DFT results

Compound  Symmetry  Functional  ρ [g/cc]  Average nearest-neighbor distance [Å]  Cell parameter a [Å]  Unit cell dimension c [Å]  avg. NN distance at the Sr site (5 neighbors) [Å]
Sr2BeN2  I4/mmm  DFT (r2SCAN)  4.079  1.955  3.822  11.83  2.688